Calculated properties

## GaAl2P2N in Imm2, #44, (100) surface plane, 7.2 Å thin film
DFT (PBEsol) results
electron affinity: 4.6 eV